Calculated properties

We ran HSE06 ΔSCF on r²SCAN+rVV10 geometries on an O atom (in C2H3O2; bonded to C, and to 2 La of the surface; one of 2 alike) of reacted acetic acid (split into C2H3O2 (on La) and H (on O)) on clean (0001) surface of hexagonal La₂O₃ (0.83 nm⁻² coverage) (remark: its lab check passed, but had no case like this; the substrate's O line converged slowly; other products may be lower; a little less sure, as it converged slowly) and found that its core-level O 1s binding-energy shift (relative to the substrate's own line) is 3.22 eV. We ran r²SCAN ΔSCF on HSE06 geometries on an O atom (bonded to 2 Si at 1.61 to 1.64 Å with an angle of 134°; 0.8 Å into the amorphous HfSiO4 from the interface) in a stack of HfSiO₄-covered Si(001) (remark: atoms' shifts narrowly missed their lab check; one small model of the interface) and found that its core-level O 1s binding-energy shift (relative to the mean line inside the amorphous HfSiO4) is 0.56 eV. When an O atom (neighbours Ga at 1.87 Å (which has 3 O), Zn at 2.04 Å (4 O), In at 2.18 Å (5 O), In at 2.29 Å (6 O); 3.25 Å from the defect) at an O vacancy (charge 0; the missing O was bonded to 1 In and 2 Ga; nearest metals Ga at 1.7 Å, In at 2.0 Å, Ga at 2.1 Å, Ga at 3.0 Å and Zn at 3.3 Å) in amorphous InGaZnO4 (cooled at 270 K/ps) is calculated with LAK ΔSCF on r²SCAN geometries (remark: not checked against measurements; a learned potential made the glass), the core-level O 1s binding-energy shift (relative to its element's mean in the defect-free film) is -0.53 eV. When a defect pair of O in an interstitial position and H in an interstitial position in Ge (at the measured lattice, charge +1, atom: O with 1 H at 0.98 Å and 2 Ge at 1.91 Å, part of the defect) is calculated with HSE06 ΔSCF on r²SCAN geometries (remark: such values missed their lab check; one k-point can split like atoms by about 0.3 eV), the core-level O 1s binding-energy shift (relative to interstitial O at charge 0) is 2.92 eV.